Computed values

[PBEsol] GaAl2N3 (space group P3m1), ordered, space group P3m1, 33% unlike pairs: formation enthalpy = -1.22 eV/atom
[PBEsol+D3(BJ)-ATM] WMoS2Se2 (space group P-6m2): elastic constant C13 = 17.43 GPa, elastic constant C33 = 89.68 GPa, elastic constant C44 = 32.03 GPa
[PBE+D3(BJ)] SbB7N8 (space group Cm), uniaxial strain ε = +1.5% along [010] (remark: doubtful: the k-mesh, or the interpolation on it, may be too coarse): average strain perpendicular to the loading direction = -0.237 %
[LDA] CaMgNH (space group I41md), -0.75% biaxial strain in the (100) plane: V/N = 12.8 A^3/atom
[PBEsol] Sr2HfZrO6 (space group P4/mbm) (remark: doubtful): direction-averaged hole mass m_h (harmonic mean) = 2.551 m_e
[PBE] YGaAlN3 (space group Cm), Cm order with 29% unlike pairs: ΔE relative to the Cm ordered structure (57% unlike pairs) = -0.629 meV per atom
[HSE06@PBE] Ge6STe5 (space group P1), (001)-plane biaxial strain: +1.5%: calculated direct gap E_g,dir = 0.887 eV
[MACE-MPA-0 (machine-learned potential)] B6N5P (space group Cm), (001)-plane biaxial strain: +1.2%: V/N = 7.0 A^3/atom
[PW91] ScGaO3 (space group R3c): effective mass of electrons = 0.50 m_e
[PET-OMat-S (machine-learned potential)] In2Al4PAs5 (space group P3m1): elastic constant C44 = 9.04 GPa
[MACE-MPA-0 (machine-learned potential)] MnFeCoNi5 (space group Pmm2): formation enthalpy = -0.09 eV/atom
[LDA] W3Nb2 (space group Fmmm), using the W3Mo2 cell parameters: electronic density of states near the Fermi level (within about 0.2 eV) = 0.504 states/eV per atom
[r2SCAN+rVV10] CdSn3O4 (space group P4mm): direction-averaged hole mass m_h (harmonic mean) = 0.856 m_e
[WC] W6CdSiSe6 (space group P-6): V/N = 18.9 A^3/atom
[MACE-MPA-0 (machine-learned potential)] ordered W0.2Mo0.8 (space group I4/mmm): formation enthalpy = 0.33 eV/atom
[SCAN] K2ZrMoSe6 (space group P4/mmm), under 6 GPa pressure: V/N = 24.9 A^3/atom